Computed values

orthorhombic CaNbO$_{3}$ (space group Pnma) was studied in r2SCAN, where its magnetization M equals 0.0 μB per atom.
Cu3ZnTi24Se48I (space group Pm) was studied in r²SCAN+rVV10, where its calculated density equals 4.78 g cm⁻³, its formation energy ΔE$_{cp}$ relative to the most competing phases equals 32 meV atom⁻¹, its atomization energy per atom equals 4.62 eV atom⁻¹ and its DOS(E$_{F}$) equals 0.37 per eV per atom.
cubic Er$_{8}$Os$_{5}$Ag$_{3}$ (space group Pm$\bar{3}$m) was studied in r2SCAN, where its shear modulus μ equals 54 GPa and its E equals 142 GPa.
The (1 3 0) surface plane of orthorhombic Cs$_{2}$CdTe$_{2}$ (space group Ibam) was studied in r²SCAN+rVV10, where its surface energy per unit area equals 0.2 J/m².
rhombohedral BeZr$_{6}$Cl$_{12}$ (space group R$\bar{3}$) was studied in r²SCAN+rVV10, where its magnetization M equals 0.0 μB per atom.
cubic Ba$_{4}$Cu$_{3}$O$_{7}$ (space group I$\bar{4}$3m) was studied in r²SCAN+U, where its shear modulus μ equals 41 GPa and its E equals 107 GPa.
Within r2SCAN, K2AuBi (space group Cmcm) is found to have a calculated band gap of 1.2 eV.
Within r2SCAN, NiAu2Tl3Bi3 (space group P-62m) is found to have a ΔE$_{f}$ of 0.0 eV atom⁻¹.
monoclinic La$_{23}$GdCu$_{7}$AuO$_{48}$ (space group Cm) was studied in r²SCAN+U (remark: the magnetic order is undecided), where its magnetization M equals 0.1 μB per atom.
Within PBEsol, Ca6NiGe5 (space group P21/m) is found to have a magnetization M of 0.0 μB per atom.
Within HSE06, orthorhombic SiTe$_{2}$ (space group Ibam) is found to have a calculated band gap of 0.8 eV.
Within r2SCAN, the (2 2 1) surface plane of Cu3Au-type Pt$_{3}$Sn is found to have a surface energy per unit area of 1.5 J/m².
Within r2SCAN, BaSr4ZnBeTiN6 (space group P4/nmm) is found to have a V/N of 18 A^3/atom.
The (10-11) surface of Ni9Ir2Zn (space group P-3m1) was studied in r2SCAN, where its surface energy per unit area equals 2.2 J/m².
Within r2SCAN, the (210) surface of RhIrGe (space group Pnma) (slab: large) is found to have a H$_{2}$O adsorption energy using the regularized-restored SCAN (r²SCAN) functional of -0.50 eV, a NH$_{3}$ adsorption energy using the regularized-restored SCAN (r²SCAN) functional of -1.00 eV and a H$_{2}$O adsorption energy minus NH$_{3}$ adsorption energy with the r2SCAN meta-GGA functional of 0.51 eV.
A neutral missing barium atom in tetragonal Ba$_{5}$BeB$_{2}$N$_{6}$ (space group I4/mmm) was studied in r²SCAN+rVV10 (remark: unsure), where its net moment change per monovacancy (ΔM$_{vac}$) equals 0.00 μB.
Within r2SCAN, rhombohedral Mn$_{2}$Co$_{5}$Ir$_{13}$ (space group R3m) is found to have a bulk modulus B$_{0}$ of 285 GPa.
trigonal ScHf$_{4}$Mo$_{4}$Sn$_{3}$B$_{12}$ (space group P$\bar{3}$m1) was studied in PBEsol, where its calculated density equals 9.39 g cm⁻³, its formation energy ΔE$_{cp}$ relative to the most competing phases equals 96 meV atom⁻¹ and its DOS(E$_{F}$) equals 0.30 per eV per atom.
Within HSE06, cubic Sc$_{2}$OsSi (space group F$\bar{4}$3m) is found to have a calculated band gap of 0.5 eV.
triclinic Zn$_{7}$Al$_{22}$O$_{40}$ (space group P1) was studied in r2SCAN, where its shear modulus μ equals 109 GPa and its E equals 279 GPa.
Within r2SCAN, rhombohedral SrTa$_{2}$As$_{2}$O$_{9}$ (space group R$\bar{3}$m) is found to have a V/N of 15 A^3/atom.
Within PBEsol, at the ground state's structure, tetragonal ordered Sr$_{0.5}$Ca$_{0.5}$O (space group P4/mmm) is found to have an estimated energy separation from the Ce³⁺ 5d state to the conduction band minimum of 0.28 eV.
triclinic ZnTaO$_{3}$ (space group P$\bar{1}$) was studied in r2SCAN, where its ΔE$_{f}$ equals -2.4 eV atom⁻¹.
tetragonal Ag$_{2}$CuGaS$_{4}$ (space group I$\bar{4}$2m) was studied in r2SCAN, where its bulk modulus B$_{0}$ equals 72 GPa.
Within HSE06, as a correction to r²SCAN, the (11$\bar{2}$0) surface plane of trigonal TlCuZn$_{10}$S$_{12}$ (space group P3) (against: water) is found to have an IP_HSE06 of 6.12 eV and an EA (HSE06) of 4.18 eV.
Within a calculation of effective masses (r²SCAN on HSE06's structure, without spin-orbit coupling), monoclinic MgBeSi$_{2}$N$_{4}$ (space group Pc) is found to have an energy separation between the highest and second-highest valence bands at the VBM k-point of 0.05 eV.
Within r2SCAN, ScTaRu2 (space group Fm-3m) is found to have a ΔE$_{f}$ of -0.7 eV atom⁻¹.
Within r2SCAN, trigonal Pd$_{5}$Al$_{4}$Sn$_{2}$ (space group P$\bar{3}$m1) is found to have a shear modulus μ of 39 GPa and an E of 106 GPa.
The (10-16) surface of TaNi2Be (space group P63/mmc) (no spin) was studied in PBEsol, where its work function φ equals 4.3 eV.
Within r2SCAN, tetragonal Sr$_{15}$AcCr$_{15}$AtO$_{64}$ (space group P$\bar{4}$) is found to have a V/N of 14 A^3/atom.
Within LDA, lanthanum terbium gold arsenide (La2TbAu2As4) (space group C2/m, no. 12) (remark: 4f levels left out) is found to have a calculated band gap of 0.0 eV.
thortveitite-type Mg$_{2}$As$_{2}$O$_{7}$ (space group C2/m) was studied in r²SCAN+rVV10, where its ΔE$_{f}$ equals -2.1 eV atom⁻¹.